Calculated properties

Task: estimate the r2SCAN result for CmO<sub>2</sub> (space group Fm-3m).
Answer: energy of formation including the spin-orbit interaction -3.079 eV atom⁻¹ and Fermi-level DOS including spin-orbit effects 0.60 per eV per atom

Task: estimate the r2SCAN result for CmCH (space group C2/m).
Answer: energy of formation including the spin-orbit interaction -0.463 eV atom⁻¹ and Fermi-level DOS including spin-orbit effects 0.24 per eV per atom